{"formula": "monoclinic Ti3CO3", "sg": "P21/m, no. 11", "xc": "r²SCAN", "elastic shear modulus [GPa]": 113, "elastic modulus (E) [GPa]": 277}
{"formula": "rhombohedral tricalcium silicate", "sg": "R3m, no. 160", "measured": "Ca3SiO5 (phase not stated): Young's modulus 135 GPa", "xc": "r²SCAN", "elastic shear modulus [GPa]": 54, "elastic modulus (E) [GPa]": 139}
{"formula": "Ta7Nb8TlC16", "sg": "P-1", "xc": "r²SCAN", "elastic shear modulus [GPa]": 193, "elastic modulus (E) [GPa]": 477}
{"formula": "CaAgZn", "sg": "C2/m", "xc": "r2SCAN+rVV10", "elastic shear modulus [GPa]": 18, "elastic modulus (E) [GPa]": 49}
{"formula": "Y4BiSe2", "sg": "Cmcm", "xc": "r2SCAN+rVV10", "elastic shear modulus [GPa]": 29, "elastic modulus (E) [GPa]": 76}
{"formula": "triclinic P4S3I2 (tetraphosphorus trisulfide diiodide)", "sg": "P-1, no. 2", "xc": "r2SCAN+rVV10", "elastic shear modulus [GPa]": 6, "elastic modulus (E) [GPa]": 15}
{"formula": "Sc2TiPt3", "sg": "P4/mmm", "xc": "r²SCAN", "elastic shear modulus [GPa]": 40, "elastic modulus (E) [GPa]": 111}
{"formula": "orthorhombic Ca3Ni2O7", "sg": "Cmc21, no. 36", "xc": "r2SCAN+U", "elastic shear modulus [GPa]": 62, "elastic modulus (E) [GPa]": 160}
{"formula": "tetragonal Cu3Ag4", "sg": "I4/mmm, no. 139", "xc": "r2SCAN+rVV10", "elastic shear modulus [GPa]": 36, "elastic modulus (E) [GPa]": 99}
{"formula": "cubic TiV2O7", "sg": "Pa-3, no. 205", "xc": "r2SCAN+U", "elastic shear modulus [GPa]": 38, "elastic modulus (E) [GPa]": 96}
{"formula": "trigonal Pt2InSe3", "sg": "P-3m1, no. 164", "xc": "r²SCAN", "elastic shear modulus [GPa]": 28, "elastic modulus (E) [GPa]": 71}
{"formula": "orthorhombic Ti6PdGaN2", "sg": "Amm2, no. 38", "xc": "r²SCAN", "elastic shear modulus [GPa]": 97, "elastic modulus (E) [GPa]": 245}
{"formula": "cubic Nb3Mo", "sg": "Fm-3m, no. 225", "xc": "r²SCAN", "elastic shear modulus [GPa]": 28, "elastic modulus (E) [GPa]": 79}
{"formula": "triclinic Mn13Ge2", "sg": "P-1, no. 2", "xc": "r²SCAN", "elastic shear modulus [GPa]": 43, "elastic modulus (E) [GPa]": 110}
{"formula": "monoclinic Ba24Cr7O44(SeO4)", "sg": "Cm, no. 8", "xc": "r²SCAN", "elastic shear modulus [GPa]": 15, "elastic modulus (E) [GPa]": 41}
{"formula": "orthorhombic La3Ni3Zn", "sg": "Cmcm, no. 63", "xc": "r²SCAN", "elastic shear modulus [GPa]": 8, "elastic modulus (E) [GPa]": 22}
{"formula": "tetragonal NaZnAs", "sg": "P4/nmm, no. 129", "xc": "r²SCAN", "elastic shear modulus [GPa]": 25, "elastic modulus (E) [GPa]": 64}
{"formula": "orthorhombic GdIrCu", "sg": "Imma, no. 74", "xc": "r2SCAN+rVV10", "elastic shear modulus [GPa]": 55, "elastic modulus (E) [GPa]": 148}
{"formula": "Ga7AlSb8", "sg": "F-43m", "xc": "r2SCAN+rVV10", "elastic shear modulus [GPa]": 34, "elastic modulus (E) [GPa]": 86}
{"formula": "monoclinic Y2WO6 (yttrium oxytungstate)", "sg": "P2/c, no. 13", "xc": "r²SCAN", "elastic shear modulus [GPa]": 79, "elastic modulus (E) [GPa]": 205}
{"formula": "tetragonal CaCu2O4", "sg": "I41/a, no. 88", "xc": "r2SCAN+U", "elastic shear modulus [GPa]": 59, "elastic modulus (E) [GPa]": 153}
{"formula": "triclinic Mn16MoSi15O48", "sg": "P1, no. 1", "xc": "r2SCAN+U", "elastic shear modulus [GPa]": 46, "elastic modulus (E) [GPa]": 119}
{"formula": "orthorhombic Ho5AsS4", "sg": "Immm, no. 71", "xc": "r²SCAN", "elastic shear modulus [GPa]": 55, "elastic modulus (E) [GPa]": 139}
{"formula": "Bi2MgHfO6", "sg": "R3", "xc": "r²SCAN", "elastic shear modulus [GPa]": 38, "elastic modulus (E) [GPa]": 99}
{"formula": "trigonal HfZr2C3", "sg": "P-3m1, no. 164", "xc": "r2SCAN+rVV10", "elastic shear modulus [GPa]": 181, "elastic modulus (E) [GPa]": 434}
{"formula": "monoclinic BiNiO3 (bismuth nickelate)", "sg": "P21/c, no. 14", "xc": "r²SCAN", "elastic shear modulus [GPa]": 69, "elastic modulus (E) [GPa]": 179}
{"formula": "tetragonal MnNi12Sb3", "sg": "P4/mmm, no. 123", "xc": "r²SCAN", "elastic shear modulus [GPa]": 79, "elastic modulus (E) [GPa]": 208}
{"formula": "tetragonal K3Mg2F7", "sg": "I4/mmm, no. 139", "xc": "r2SCAN+rVV10", "elastic shear modulus [GPa]": 35, "elastic modulus (E) [GPa]": 89}
{"formula": "tetragonal LaNiAsH", "sg": "P4/nmm, no. 129", "xc": "r²SCAN", "elastic shear modulus [GPa]": 45, "elastic modulus (E) [GPa]": 115}
{"formula": "Ti3B4", "sg": "Immm", "xc": "r²SCAN", "elastic shear modulus [GPa]": 226, "elastic modulus (E) [GPa]": 513}
{"formula": "triclinic FeHf14ZrO32", "sg": "P1, no. 1", "xc": "r²SCAN", "elastic shear modulus [GPa]": 92, "elastic modulus (E) [GPa]": 240}
{"formula": "orthorhombic KLu2CuS4", "sg": "Cmcm, no. 63", "xc": "r²SCAN", "elastic shear modulus [GPa]": 38, "elastic modulus (E) [GPa]": 94}